{"formula": "Ba3In4Bi4", "sg": "No. 71", "xc": "r2SCAN+rVV10", "E_f [eV/atom]": -0.7}
{"formula": "Pt2Cu3", "sg": "R-3m", "xc": "r²SCAN", "E_f [eV/atom]": -0.1}